GdRu2Si2 in I4/mmm / r2SCAN / shear modulus of elasticity 87 GPa / elastic modulus 220 GPa
Sc2AsS in P63/mmc / PBEsol / net spin moment 0.00 Bohr magnetons per atom
ordered Mg0.5Cd0.25Zn0.25S in Pmn2_1 / HSE06 / calculated Eg (direct) 3.55 eV
(1 -1 0)-oriented Ca3HMn4NaO23Si8 surface in P1 / r²SCAN+U / surface energy 0.83 J m⁻²
(02-21)-oriented BiK12Nb3O16 surface in R3m / r2SCAN / surface energy 0.29 J m⁻²
cadmium orthosilicate in Pnma, F replacing O (FO) / a hydrogen-like model (on r²SCAN's band mass) (remark: a hydrogen-like estimate) / fluorine donor binding energy below the conduction band edge with the HSE06 hybrid functional 0.06 eV / HSE06 energy separation between the deepest defect level and the nearest band edge 0.06 eV
Ga2NY4 in I4/mmm, neutral N-site vacancy (VN), N-rich regime / r2SCAN / E_f 3.96 eV
In3Mn3O12SbTi in R3 / r²SCAN+U / cell volume per atom 12.3 A^3/atom
(2 2 1)-oriented L12 scandium trialuminide surface / r2SCAN / electron work function 4.04 eV
ordered Rb0.5Na0.5YO2 in P6_3/mmc / r2SCAN / E_form -2.97 eV atom⁻¹
AgH3Zr2 in P4/mmm / r2SCAN (remark: the magnetic order is undecided) / net spin moment 0.03 Bohr magnetons per atom
lutetium oxyselenide in I4/mmm / r²SCAN+rVV10 / cell volume per atom 16.3 A^3/atom
PbAs2O6 in P63/mcm / r2SCAN / theoretical density 6.58 g/cm3 / decomposition energy ΔEd (compound minus competing phases) -67 meV/atom / cohesion energy 4.24 eV atom⁻¹ [experiment: PbAs2O6 (P-31m): density 6.42 g/cm³ (288 K)]
ordered Hf0.5Zr0.5C in Fd-3m / r2SCAN / theoretical density 9.54 g/cm3 / decomposition energy ΔEd (compound minus competing phases) 3 meV/atom / cohesion energy 7.86 eV atom⁻¹ / density of states at the Fermi level 0.12 per eV per atom
(01-12)-oriented Co7GeSc4 surface in P-3m1 / r2SCAN / electron work function 3.31 eV
BiNaO4Ti in P2_1/c / r2SCAN / smallest separation ΔE_min to the next band for near-edge hole states 0.00 eV / energy separation between the VBM and the opposite-spin valence band edge 0.00 eV